Simulation summary

Compound & Case & Functional & Remark & Result \\
\hline
CH on Ni/Si-terminated NiSi(111) in the presence of preadsorbed silicon (13.0 × 10¹⁴ atoms/cm²) & periodic surface cell of 1.16 square nanometres & rev-vdW-DF2 & - & d$_{min}$(C–Si), adsorbate C to surface Si 1.91 Å; intramolecular C–H bond length of the adsorbed species 1.10 Å \\
CH$_3$CCCCH$_2$ adsorbed on CoSi$_2$(110) exposing both Co and Si atoms & - & rev-vdW-DF2 & - & d$_{min}$(C–Si), adsorbate C to surface Si 1.86 Å; d$_{min}$(C–Co), adsorbate C to surface Co 2.07 Å; longest C-C bond length in the adsorbate 1.51 Å \\
CH3CHC adsorbed on Si-terminated PtSi(011) (axes b < a < c) & - & rev-vdW-DF2 & the surface itself rearranges & d$_{min}$(C–Si), adsorbate C to surface Si 1.91 Å; longest C-C bond length in the adsorbate 1.49 Å; intramolecular C–H bond length of the adsorbed species 1.10 Å \\
CHCHCHC adsorbed on Co/Si-terminated CoSi(100) & - & rev-vdW-DF2 & - & d$_{min}$(C–Si), adsorbate C to surface Si 1.82 Å; d$_{min}$(C–Co), adsorbate C to surface Co 2.03 Å; longest C-C bond length in the adsorbate 1.49 Å; maximum C-H bond length within the adsorbate 1.10 Å \\